DFT results

Pb5CdTe6 (space group C2/m), +1.5% axial strain in the [010] direction by HSEsol -> computed band-gap energy 1.08 eV
SnMoSe4 (space group P-6m2) by PBE+D3(BJ) -> volume 22.2 Å^3/atom
titanium(III) oxychloride (TiOCl) (space group Pmmn), +1.5% isotropic strain within the (001) plane by rVV10 -> electronic DOS in a window of about ±0.2 eV centered on the Fermi energy 0.595 states/eV per atom, energy relative to the unstrained structure 3.147 meV/atom, mean in-plane stress σ∥ (positive = tensile) 2.267 GPa
W3MoO12 (space group I4mm), at 2 GPa by PBEsol (remark: doubtful) -> effective mass of electrons 0.23 m_0
BiSb3Se6 (space group R3m) by PBE+D3(BJ) -> volume 26.6 Å^3/atom
GaSbTe3, ultrathin sheet by PET-MAD-S 1.6 (machine-learned potential) -> formation energy from the elements -0.16 eV atom⁻¹
Fe4O5 (space group Cmcm) by PBE (remark: not the ground state) -> largest atomic spin magnetic moment 3.600 μ_B
half-Heusler TmNiSb by r²SCAN -> magnetic moment 0.62 Bohr magnetons per atom
BiSb3Sn4O14 (space group R-3m) by PBE -> volume 13.8 Å^3/atom
1T-titanium diselenide, +0.5% isotropic strain within the (0001) plane by PBE+D3(BJ) (remark: without LO-TO splitting) -> highest optical phonon frequency at Γ 309 cm-1
BaCaCd4Sb4 (space group P2/m) by PBE -> volume 31.5 Å^3/atom
In5AlP6 (space group P3m1) by PBE -> elastic constant C13 33.44 GPa, elastic constant C33 123.3 GPa, elastic constant C44 29.25 GPa